| Crystal | Space group | Functional | Result |
|---|---|---|---|
| Rb2CrU3O12 | R-3m | r²SCAN+U | electron mass (in the ab plane) 5.2 m_e; electron mass (along c) 22 m_e |
| Cr₂O₂ClF | Pmm2, no. 25 | r²SCAN+U+rVV10 | mean Bader charge (Cr) 1.86 e; mean Bader charge (O) -1.22 e; mean Bader charge (Cl) -0.56 e; mean Bader charge (F) -0.72 e |
| Sr₂CaWO₆ (strontium calcium tungsten oxide) | C2/m, no. 12 | DFT (r2SCAN) | distance to the next valence band 0.08 eV |
| intermetallic YSc₅ | P6̄2m, no. 189 | DFT (r2SCAN) | volume 26.3 Å³/atom |
| ZrZnSi (zirconium zinc silicide) | Pnma, no. 62 | DFT (r2SCAN) | bulk modulus 132 GPa |
| intermetallic Pd₂Cu | I4/mmm, no. 139 | DFT (r2SCAN) | unscreened plasma energy of free electrons 6.35 eV; least unscreened plasma energy over polarisations 5.85 eV; plasmonic quality −ε1/ε2 at 633 nm 0.70; sunlight absorbed by an opaque piece 30 %; daylight through a 10 nm film 27 %; width of hyperbolic range 0.00 eV |
| Tutton salt Tl₂Mg(SeO₄)₂·6H₂O | - | DFT (r2SCAN) | nearest neighbours (H–O) 0.98 Å; nearest neighbours (Se–O) 1.64 Å; nearest neighbours (Mg–O) 2.03 Å; nearest neighbours (Tl–O) 2.78 Å |
| Pa2CH2 | P-3m1 | DFT (r2SCAN) | mean Bader basin volume (Pa) 20.7 Å³; mean Bader basin volume (C) 13.7 Å³; mean Bader basin volume (H) 6.7 Å³ |